First-principles data

Formula  Space group  Method  Remark  Mean electron effective mass [m_e]
Ca2PdPtO6  P312  optB88-vdW  doubtful  1.63
Mg2AgInSe4  I-42m  GGA-PBEsol  -  0.12
Cs6BiSbTe6  R3m  GGA-PBEsol  -  0.43
CuAgAu2In2Al2Te8  No. 5  r²SCAN+D3(BJ)  -  0.06
InGa5TeSe2S3  No. 8  rev-vdW-DF2  -  0.14
MgBrAt  No. 12  rVV10  -  0.19
Cs2CdGeO4  I-4  r²SCAN  -  0.38
MgBiS2Br  No. 12  vdW-DF-C09  -  0.38